Calculated properties

Calculations on holmium magnesium telluride (Ho$_2$MgTe$_4$) (Fd-3m) with DFT (r2SCAN) yield a ΔE$_f$ of -1.5 eV/atom. Calculations on Zn2ScTe4 (P-3m1) with r2SCAN+rVV10 yield a total density of states (TDOS) at E$_F$ of 0.466 per eV per atom. With r2SCAN+rVV10, we obtain for a neutral vacant Te site in As$_2$GaNa$_3$Sr$_2$Te$_2$ (Ibam) (Te-rich) a formation enthalpy of 4.1 eV. With DFT (r2SCAN), we obtain for Y7Co6Al5 (Pmc21) a ΔE$_f$ of -0.3 eV/atom. Calculations on strontium platinum titanium oxide (Sr$_4$PtTi$_3$O$_{12}$) (P4/mnc) with DFT (r2SCAN) yield a crystal density of 6.10 g cm⁻³, an energy above the convex hull of competing phases of -5 meV per atom and a cohesive energy of 6.06 eV/atom. Calculations on LaHfTaO6 (Pna21) with hybrid DFT (HSE06) yield a calculated smallest direct band-gap energy E$_g$,dir of 5.76 eV, a crystal density of 8.21 g cm⁻³ and an energy above the convex hull of competing phases of -4 meV per atom. Calculations on wurtzite CdTe with r2SCAN+rVV10 yield a crystal density of 5.75 g cm⁻³, an energy above the convex hull of competing phases of -289 meV per atom and a cohesive energy of 2.41 eV/atom. In the lab, it shows a density of 5.9 g/cm³ (wurtzite, 300 K). In the lab, CdTe (F-43m) shows a cohesive energy of 2.06 eV per atom (heats of formation). Calculations on TlScW2O8 (P-3m1) with r2SCAN+rVV10 yield a magnetic moment per atom of 0.0 μB per atom. With DFT (r2SCAN), we obtain for UB2C (No. 166) a magnetic moment per atom of 0.0 μB per atom. With DFT (r2SCAN), we obtain for indium tin telluride (In$_2$Sn$_4$Te) (P-3m1) a magnetic moment per atom of 0.0 μB per atom. Calculations on DyCu4Al8 (No. 139) with DFT (r2SCAN) yield a V/N of 15 Å³/atom. Calculations on RbLi5Mg3V4Si16O48 (P-1) with DFT (r2SCAN) yield a modulus of elasticity in shear of 24 GPa and an elastic modulus (E) of 62 GPa. With DFT (r2SCAN), we obtain for tantalum niobium nitride (TaNb$_2$N$_3$) (P-62m) a crystal density of 9.88 g cm⁻³, an energy above the convex hull of competing phases of 6 meV per atom, a cohesive energy of 7.21 eV/atom and a total density of states (TDOS) at E$_F$ of 0.09 per eV per atom. Calculations on LaSbSe$_4$Sr (Pnma) with r2SCAN+rVV10 yield a magnetic moment per atom of 0.0 μB per atom. Calculations on chalcopyrite BeGeN$_2$ with HSE06 with spin-orbit coupling where it matters, over all directions yield an electron effective mass m* of 0.37 mₑ. With DFT (r2SCAN), we obtain for Ba4PdPt3Si4 (P-6m2) a mean energy for a set of vacant lattice sites of 1.18 eV. With the study of a molecule's splitting in DFT (r2SCAN, on a path from the gas that only a learned potential relaxed), we obtain for a (1 1 1) slab of potassium bismuth oxide (K$_6$Bi$_2$O) (C2/c) (remark: on (111)) a DFT-r2SCAN reaction barrier for H$_2$ dissociation starting from the free molecule and clean surface of 0 eV. With DFT (r2SCAN), we obtain for Pd3In7 (Im-3m) a magnetic moment per atom of 0.0 μB per atom. With DFT (r2SCAN), we obtain for the (10-17) surface of KGdN2H2 (R-3m) an E$_{surf}$ of 0.2 J/m2. With r2SCAN+U+rVV10, we obtain for Y2V2Si3O12 (I-42d) a crystal density of 4.30 g cm⁻³ and an energy above the convex hull of competing phases of 25 meV per atom. With hybrid DFT (HSE06), we obtain for ordered Na$_{0.5}$Li$_{0.5}$NbTe$_2$ (Pnnm) a calculated energy band gap of 0.9 eV. Calculations on magnesium titanium ruthenium oxide (Mg$_{15}$Ti$_{16}$RuO$_{48}$) (R3) with DFT (r2SCAN) yield a magnetic moment per atom of 0.0 μB per atom. With r2SCAN+rVV10, we obtain for the Be$_3$Se$_2$Te(11-20) surface (P3m1) a valence band maximum below the vacuum level of 5.6 eV. With DFT (r2SCAN), we obtain for sodium ruthenium niobium oxide (Na$_2$RuNbO$_6$) (Imma) a V/N of 13 Å³/atom.